Compound & Case & Theory & Remark & Result \\
\hline
interstitial H near the GeO$_2$/Ge(110) interface & 0.9 Å into the amorphous GeO2 from interface 2, bonded to 1 O at charge +1, bonded to 1 O at charge -1, Fermi level at the VBM of Ge, against H2 molecules & HISS & one site in one model; not checked against measurements & formation energy (charge +1) -0.30 eV \\
atomic H adsorbed on Al/Sc-terminated Al3Sc(111) precovered with 8.6 CH3 per nm² & 1.16 nm² cell & r2SCAN+rVV10//rev-vdW-DF2 & the same calculation in rev-vdW-DF2 missed its lab check on clean surfaces & formation energy (against H2(g)) -0.30 eV; change in adsorption energy from the clean surface (positive if weaker) 0.20 eV \\